* clean m-HfO2(-111), recoil ejection of Hf from the surface, kick along the outward normal to the Hf atom, which has 6 Hf-O bonds to the surface and lies 0.91 Å below the highest atom, 1.31 nm² cell at 0 K, one trajectory after a recoil of 17.38 eV, the departing fragment being the kicked atoms with any ligands that hung on them, less any that have broken away: r2SCAN molecular dynamics rise of the departing fragment (at 13.65 fs) 0.58 Å, rise of the departing fragment (at 25.26 fs) 1.02 Å, rise of the departing fragment (at 41.1 fs) 1.55 Å, rise of the departing fragment (at 58.99 fs) 2.06 Å, rise of the departing fragment (at 78.66 fs) 2.51 Å, rise of the departing fragment (at 108.3 fs) 3.04 Å